[DFT (PBEsol)] orthorhombic CoCdF4 (No. 65), (010) face, 13.9 Å film: work function = 5.4 eV
[MACE-MPA-0 (machine-learned potential)] triclinic PtPdSe2S2 (No. 2) (remark: doubtful: it relaxed to a cell whose proportions differ from the given one's by over 8%): shear modulus (Hill average) = 15.96 GPa, Young's modulus (Hill average) = 39.51 GPa, highest zone-centre vibration of the computed cell = 342.8 cm⁻¹, energy of mixing from PdSeS and PtSeS in the P21/c structure = -2.625 meV/atom, Poisson's ratio (Hill average) = 0.238, longitudinal speed of sound in a polycrystal = 2.810 km/s